DFT results

Q: What does DD-r2SCANH with spin-orbit coupling give for tetragonal CdBeO$_{2}$ [I$\bar{4}$2d, tetragonal]?
A: The calculated band gap is 3.8 eV.